HSE06 predicts that the polar Pca2₁ phase of Hf₀.₇₅Zr₀.₂₅O₂ with 3.12 cat.% Ge (0 GPa, Hf₂₃Zr₈GeO₆₄ quasirandom supercell, single configuration, single domain, 1-axis on the long axis, 3-axis on the polarization vector as defined from cubic fluorite) (remark: not checked against measurements) has a d33 of -1.8 pm/V, a d31 of -6.1 pm/V, a d32 of -1.4 pm/V, a d15 of -6.0 pm/V, a d24 of 6.8 pm/V and a d33,f (clamped film, along c) of -3.66 pm/V.
HSE06 predicts that wurtzite Zn0.67Mg0.33O with Se on 4.17% of the anion sites (stress-free, one quasi-random Zn32Mg16O46Se2 cell, single domain) (remark: the same calculation in r2SCAN+rVV10 missed its lab check) has a d33 of 13.0 pm/V, a d31 of -5.8 pm/V, a d15 of -9.0 pm/V and a d33,f (clamped film, along c) of 7.14 pm/V.
LDA gives AlN in the wurtzite structure with 25% Mg and 25% Hf cation substitution and sequential dopant filling of adjacent basal planes (unstrained single-domain Al₂₄Mg₁₂Hf₁₂N₄₈ supercell) (remark: the same calculation in r2SCAN+rVV10 missed its lab check) a d33 of 12.8 pm/V, a d31 of -5.4 pm/V, a d15 of -6.8 pm/V and a d33,f (clamped film, along c) of 6.99 pm/V.
HSE06 predicts that polar orthorhombic Hf₀.₅Zr₀.₅O₂ (space group Pca2_1) with 3.12% of the cations replaced by Y and 1.56% of the anions replaced by F (0 GPa, Zr₁₆Hf₁₅YO₆₃F quasirandom supercell, single configuration, single domain, 1-axis on the long axis, 3-axis on the polarization vector as defined from cubic fluorite) (remark: not checked against measurements) has a d33 of -1.6 pm/V, a d31 of -4.0 pm/V, a d32 of -2.0 pm/V, a d15 of -3.7 pm/V, a d24 of 6.2 pm/V and a d33,f (clamped film, along c) of -3.28 pm/V.
LDA gives polar orthorhombic (Pca21) HfO2 with Sr on 6.25% of the cation sites and Nb on 12.5% of the cation sites (stress-free, one quasi-random Hf26Nb4Sr2O64 cell, single domain, axis 1 the long one and 3 along the polarization as counted from fluorite) (remark: not checked against measurements) a d33 of -1.2 pm/V, a d31 of -2.8 pm/V, a d32 of -2.6 pm/V, a d15 of -0.7 pm/V, a d24 of 10.7 pm/V and a d33,f (clamped film, along c) of -2.99 pm/V.
HSE06 gives HfO₂:Tb (Pca2₁, 6.25% cation-site substitution, 1.56% of O sites vacant for charge balance) (0 GPa, Hf₃₀Tb₂O₆₃ quasirandom supercell, single configuration, single domain, 1-axis on the long axis, 3-axis on the polarization vector as defined from cubic fluorite) (remark: not checked against measurements) a d33 of -1.7 pm/V, a d31 of -3.6 pm/V, a d32 of -1.7 pm/V, a d15 of -3.6 pm/V, a d24 of 5.5 pm/V and a d33,f (clamped film, along c) of -3.17 pm/V.
PBEsol predicts that the polar Pca2₁ phase of Hf₀.₇₅Zr₀.₂₅O₂ with 6.25 cat.% Ge (0 GPa, Hf₂₃Zr₇Ge₂O₆₄ quasirandom supercell, single configuration, single domain, 1-axis on the long axis, 3-axis on the polarization vector as defined from cubic fluorite) (remark: not checked against measurements; uncertain, as one strain is very soft) has a d33 of -2.0 pm/V, a d31 of -6.9 pm/V, a d32 of -1.9 pm/V, a d15 of -7.2 pm/V and a d24 of 9.7 pm/V.